When Sc-doped monoclinic ZrO2 (P21/c) with Sc on 6.25% of cation sites and charge-compensating vacancies on 1.56% of O sites (clamped to the polar phase's (001) plane at +2% biaxial strain, in its own lowest orientation, one quasi-random Zr30Sc2O63 cell) is calculated with r²SCAN+rVV10, the effective coordination number of Sc is 6.2, the average bond length lav of Sc is 2.127 Å, the effective coordination number of Zr is 6.6, the average bond length lav of Zr is 2.137 Å, the effective coordination number of O is 3.4 and the average bond length lav of O is 2.139 Å.

We ran r²SCAN+rVV10 on Sc-doped tetragonal (P42/nmc) HfO2 with Sc on 6.25% of cation sites and compensating vacancies on 1.56% of O sites (clamped to the polar phase's (111) plane at +1% biaxial strain, in its own lowest orientation, one quasi-random Hf30Sc2O63 cell) (remark: the tetragonal cell is distorted, and is tetragonal only on average) and found that its effective coordination number of Sc is 5.7, its average bond length lav of Sc is 2.116 Å, its effective coordination number of Hf is 6.6, its average bond length lav of Hf is 2.128 Å, its effective coordination number of O is 3.4 and its average bond length lav of O is 2.131 Å.

When polar Pca2₁ Hf0.5Zr0.5O2 containing Sc on 6.25% of cation sites together with compensating O-site vacancies on 1.56% of O sites ((111) film at +3% biaxial strain, one quasi-random Hf15Zr15Sc2O63 cell) is calculated with r²SCAN+rVV10, the effective coordination number of Sc is 5.8, the average bond length lav of Sc is 2.138 Å, the effective coordination number of Hf is 6.5, the average bond length lav of Hf is 2.140 Å, the effective coordination number of Zr is 6.4 and the average bond length lav of Zr is 2.148 Å.